Simulation summary

Compound  Space group  Case  Functional  Remark  Result
Ga$_{3}$Ni$_{2}$Pt  P4/mmm  -  BEEF-vdW  -  lowest Γ-point phonon frequency excluding acoustic modes (imaginary reported as negative) 50.95 cm-1
Al$_{2}$CuAg  I-4m2  -  hybrid DFT (HSE06)  -  lowest Γ-point phonon frequency excluding acoustic modes (imaginary reported as negative) 109.7 cm-1
TlPtNb  F-43m  -  PBE0  -  calculated direct band gap 1.774 eV
LaO  Fddd  -  optPBE-vdW  -  E$_{f}$ -3.02 eV per atom
CuAu-I-type PdMn  -  -  OFR2  not the ground state; doubtful  average Fermi velocity 6.485 10⁵ m/s
SrMgAgZn  R3m  -  DFT (PBEsol)  -  Debye temperature from elastic wave velocities 219.5 K
Zr2ZnC  R-3m  -  PET-MAD-S 1.6 (machine-learned potential)  -  bulk modulus B 97 GPa
inverse perovskite SnCa$_{3}$O  -  (111) biaxial strain, ε$_{∥}$ = +1.5%, ε$_{⊥}$ = 0  DFT (r2SCAN)  -  lowest Γ-point phonon frequency excluding acoustic modes (imaginary reported as negative) 96.02 cm-1
ordered W$_{2.5}$Mo$_{0.5}$Si  P-4m2  -  PBEsol+DMFT  -  max. long-lived d moment (PM state) 0.000 μ_B; largest unscreened (instantaneous) d-shell local moment 1.717 μ_B; mass enhancement factor 1.016
ordered Ge$_{0.25}$Si$_{0.75}$  P-4m2  +2.4% axial strain in the [100] direction  GFN1-xTB (tight binding)  -  volume 22.8 Å3/atom
Cu2Al2TeSeS2  P1  -  DFT (r2SCAN)  -  E$_{f}$ -0.76 eV per atom
PtIrSm  Imma  -  SevenNet-l3i5 (machine-learned potential)  -  lowest Γ-point phonon frequency excluding acoustic modes (imaginary reported as negative) 42.54 cm-1
ordered Cd$_{0.4}$Mg$_{0.4}$Zn$_{0.2}$Se  R3m  -  mBEEF  -  m$_{e}$* 0.18 mₑ
L11 CuPt  -  pressurized to 3 GPa  DFT (LDA)  -  density of electronic states g(E) within roughly 0.2 eV on either side of the Fermi level 0.401 states/eV per atom; average Fermi velocity 7.744 10⁵ m/s
WNbGe$_{2}$Si$_{2}$  C2/m  -  r2SCAN+D3(BJ)+SOC  -  volume 14.6 Å3/atom
Sn$_{2}$CdSrP$_{4}$  I-4  -  MN15-L  -  m$_{e}$* 0.13 mₑ